First-principles data

LaIn7 (Fm-3m); r2SCAN; Fermi-level DOS projected onto La 5d orbitals (per eV per La atom): 0.77; Fermi-level DOS projected onto La 4f orbitals (per eV per La atom): 0.17; Fermi-level DOS projected onto In 5s orbitals (per eV per In atom): 0.12; Fermi-level DOS projected onto In 5p orbitals (per eV per In atom): 0.32
tetragonal In19Mg (P4/mmm, tetragonal); r2SCAN; real part of the dielectric constant at a wavelength of 633 nm: -42; imaginary permittivity ε″ at 633 nm: 16
tetragonal Cu2Yb3O4Br2 (I4/mmm, tetragonal); r2SCAN+rVV10; number of 2p electrons per oxygen atom in filled states: 5.0; normalized first moment of the occupied O 2p projected density of states about EF: -5.35 eV; number of 4p electrons per bromine atom in filled states: 5.3; normalized first moment of the occupied Br 4p projected density of states about EF: -4.94 eV
orthorhombic Ba5Ge2Br2 (Cmce, orthorhombic); r2SCAN+rVV10; effective hole mass along the crystallographic c axis: 0.45 m0; hole effective mass along the b axis: 0.47 m0; mh* along a: 3.0 m0